First-principles data

r2SCAN+rVV10 run on MgCd₂ZnTe₄ (102) in No. 82 finished: surface energy σ = 0.4 J/m^2
DFT-r2SCAN run on Th₂In (112) in No. 140 finished: surface energy σ = 1.1 J/m^2
DFT-r2SCAN run on AgCdInS₃ (512̄) in No. 8 finished: surface energy σ = 0.5 J/m^2
r2SCAN+rVV10 run on Zn₃Al₂Te₆ (112̄0) in No. 146 finished: surface energy σ = 0.5 J/m^2
DFT-r2SCAN run on KLaTiNbO₆ (210) in No. 216 finished: surface energy σ = 1.3 J/m^2
DFT-r2SCAN run on Pr₂Pt₂In (210) in No. 127 finished: surface energy σ = 1.1 J/m^2
DFT-r2SCAN run on Ba₅AlI₄ (121) in No. 87 finished: surface energy σ = 0.3 J/m^2
r2SCAN+rVV10 run on PbSc₂Te₄ (103) in No. 141 (remark: perhaps lowered by a distortion) finished: surface energy σ = 0.5 J/m^2
r2SCAN+rVV10 run on Dy (101̄0) in No. 194 finished: surface energy σ = 1.3 J/m^2
DFT-r2SCAN run on PtSnS (110) in No. 198 finished: surface energy σ = 1.1 J/m^2
DFT-r2SCAN run on ZnInAlS4 in I-4, (100) surface finished: surface energy σ = 0.6 J/m^2
DFT-r2SCAN run on Cd₂ZnSe₃ (130) in No. 44 finished: surface energy σ = 0.5 J/m^2
r2SCAN+rVV10 run on Cu2HgSiTeS3 in Cm, (001) surface finished: surface energy σ = 0.5 J/m^2
DFT-r2SCAN run on Y3AlS6 in Pnnm, (100) surface finished: surface energy σ = 0.8 J/m^2
DFT-r2SCAN run on layered Li₂Ti₃O₇ (110) finished: surface energy σ = 0.8 J/m^2
r2SCAN+rVV10 run on Fe₅B₂ (201) in No. 15 finished: surface energy σ = 3.1 J/m^2